Simulation summary

DFT-LDA run on MnFeNi₂Pt₄ (I4/mmm) (remark: doubtful: it includes the strain energy of another functional's geometry) finished: ΔH_mix relative to MnFeNi₆ (Fm3̄m) and MnFePt₆ (Fm3̄m) = -34.24 meV per atom